Q: What does r2SCAN give for gittinsite (ZrCaSi2O7) (remark: signs depend on the cell's orientation)?
A: The electronic contribution to the Pockels coefficient r41 is 0.52 pm/V, the electronic contribution to the Pockels coefficient r43 is -0.34 pm/V, the electronic contribution to the Pockels coefficient r32 is -0.36 pm/V, the electronic contribution to the Pockels coefficient r63 is 0.51 pm/V, the electronic contribution to the Pockels coefficient r52 is 0.53 pm/V and the electronic contribution to the Pockels coefficient r22 is 0.53 pm/V.

Q: What does r2SCAN give for TaMg2N3 [Cmc2_1] (remark: signs depend on the cell's orientation)?
A: The electronic contribution to the Pockels coefficient r33 is -1.30 pm/V, the electronic contribution to the Pockels coefficient r42 is 0.60 pm/V, the electronic contribution to the Pockels coefficient r23 is 0.65 pm/V, the electronic contribution to the Pockels coefficient r51 is 0.45 pm/V and the electronic contribution to the Pockels coefficient r13 is 0.47 pm/V.

Q: What does r²SCAN and r²SCAN+rVV10 give for C4H14Cl2NO8Sm [P2_1] (remark: signs depend on the cell's orientation)?
A: The electronic contribution to the Pockels coefficient r22 is -0.21 pm/V, the electronic contribution to the Pockels coefficient r61 is 0.22 pm/V, the electronic contribution to the Pockels coefficient r63 is 0.12 pm/V, the electronic contribution to the Pockels coefficient r43 is -0.18 pm/V, the electronic contribution to the Pockels coefficient r32 is -0.16 pm/V and the electronic contribution to the Pockels coefficient r52 is 0.12 pm/V.

Task: estimate the r2SCAN result for BeCN2 [I-4m2] (remark: signs depend on the cell's orientation).
Answer: electronic contribution to the Pockels coefficient r13 0.50 pm/V and electronic contribution to the Pockels coefficient r51 0.26 pm/V

Task: estimate the r2SCAN result for CdNa2Ge2S6 [Cc] (remark: signs depend on the cell's orientation).
Answer: electronic contribution to the Pockels coefficient r62 1.01 pm/V, electronic contribution to the Pockels coefficient r51 -0.88 pm/V, electronic contribution to the Pockels coefficient r21 0.93 pm/V, electronic contribution to the Pockels coefficient r53 -0.72 pm/V, electronic contribution to the Pockels coefficient r33 0.66 pm/V and electronic contribution to the Pockels coefficient r11 0.57 pm/V

Q: What does r2SCAN give for SrBaSi4O4N4 [P1] (remark: signs depend on the cell's orientation)?
A: The electronic contribution to the Pockels coefficient r53 is -0.12 pm/V, the electronic contribution to the Pockels coefficient r62 is 0.12 pm/V, the electronic contribution to the Pockels coefficient r21 is 0.12 pm/V, the electronic contribution to the Pockels coefficient r31 is -0.12 pm/V, the electronic contribution to the Pockels coefficient r51 is 0.18 pm/V and the electronic contribution to the Pockels coefficient r13 is 0.19 pm/V.

Q: What does r2SCAN give for ScBiO3 [R3m] (remark: signs depend on the cell's orientation)?
A: The electronic contribution to the Pockels coefficient r33 is 1.25 pm/V, the electronic contribution to the Pockels coefficient r51 is 1.10 pm/V, the electronic contribution to the Pockels coefficient r13 is 1.03 pm/V and the electronic contribution to the Pockels coefficient r22 is -0.08 pm/V.

Q: What does r2SCAN give for Ga2ZnTeS3 [P1] (remark: signs depend on the cell's orientation)?
A: The electronic contribution to the Pockels coefficient r63 is 2.92 pm/V, the electronic contribution to the Pockels coefficient r41 is 2.85 pm/V, the electronic contribution to the Pockels coefficient r52 is 2.87 pm/V, the electronic contribution to the Pockels coefficient r11 is 1.12 pm/V, the electronic contribution to the Pockels coefficient r53 is 0.93 pm/V and the electronic contribution to the Pockels coefficient r31 is 0.88 pm/V.